[one-shot HSE06 on r2SCAN+rVV10 orbitals and geometries] unsupported 10-cation-layer HfO2 (011) slab cleaved from the monoclinic P21/c phase, nothing adsorbed on either face (remark: this method missed its lab check; the k-mesh can miss a band edge): ionization energy (IE) from the bulk VBM to the mean vacuum level of the two faces = 7.10 eV
[one-shot HSE06 on r2SCAN+rVV10 orbitals and geometries] unsupported 6-cation-layer ZrO2 (010) slab cleaved from the monoclinic P21/c phase, with 1 adsorbed H2O per face in a 27 Å² surface unit cell (remark: this method missed its lab check; sensitive to the arrangement of H; the k-mesh can miss a band edge): bulk-referenced ionization potential on the side with the higher vacuum level = 7.83 eV, E_vac − E_VBM(bulk) on the side with the lower vacuum level = 7.56 eV
[r2SCAN+rVV10] substrate-free Hf0.5Zr0.5O2 film with a thickness of 5 cation layers, cut parallel to the (111) plane of the polar Pca21 crystal, both faces modified, each with 2 × (2 F replacing one O) per 45 Å² cell, Hf and Zr occupying alternate planes, polar along c (remark: the same calculation in HSE06 missed its lab check; the k-mesh can miss a band edge): ionization energy (IE) from the bulk VBM at the face with positive polarization charge = 6.58 eV, bulk-referenced ionization potential of the negatively polarized surface = 9.74 eV